{"formula": "amorphous In-Ga-Zn oxide (In:Ga:Zn = 3:2:1)", "case": "O atom (bonded to 1 In and 2 Ga; to 2 In and 2 Ga without the defect; 2.29 Å from the defect) at an O vacancy holding two H (charge 0; as two H on metals; the missing O was bonded to 2 In and 2 Ga; nearest metals Ga at 1.6 Å, Ga at 1.9 Å, In at 2.9 Å, In at 3.4 Å and In at 3.5 Å)", "xc": "HSE06 on r2SCAN geometries", "remark": "such values missed their lab check; a learned potential made the glass; includes a lasting rearrangement of the glass", "C_Q (e²qQ/h) of ¹⁷O [MHz]": 5.52}
{"formula": "a-InGaZnO4 obtained at a quenching rate of 3 K ps⁻¹", "case": "O atom (bonded to 2 In, 1 Ga and 1 Zn; 2.99 Å from the defect) at an O vacancy (charge +2; the missing O was bonded to 2 In and 1 Ga; nearest metals In at 2.0 Å, Ga at 2.1 Å, Ga at 2.5 Å, In at 2.7 Å and Ga at 3.3 Å)", "xc": "DFT-r2SCAN", "remark": "such values missed their lab check; a learned potential made the glass", "C_Q (e²qQ/h) of ¹⁷O [MHz]": -2.25, "quadrupole asymmetry parameter η": 0.84}
{"formula": "amorphous oxide with a metal composition of In:Ga:Zn = 1:3:6", "case": "O atom (bonded to 1 Ga and 3 Zn; 3.18 Å from the defect) at an O vacancy (charge +2; the missing O was bonded to 1 Ga and 3 Zn; nearest metals Zn at 2.3 Å, Zn at 2.5 Å, Zn at 2.6 Å, Ga at 2.8 Å and Zn at 3.2 Å)", "xc": "HSE06 on r2SCAN geometries", "remark": "such values missed their lab check; a learned potential made the glass; includes a lasting rearrangement of the glass", "C_Q (e²qQ/h) of ¹⁷O [MHz]": -3.50}
{"formula": "amorphous oxide with a metal composition of In:Ga:Zn = 1:4:1", "case": "O atom (bonded to 2 Ga; to 3 Ga without the defect; 3.18 Å from the defect) at an O vacancy (charge 0; the missing O was bonded to 2 Ga; nearest metals Ga at 1.7 Å, Ga at 1.7 Å, Zn at 2.7 Å, Ga at 2.9 Å and Zn at 3.1 Å)", "xc": "HSE06 on r2SCAN geometries", "remark": "such values missed their lab check; a learned potential made the glass; the sign means little, as η is near 1", "C_Q (e²qQ/h) of ¹⁷O [MHz]": 5.60}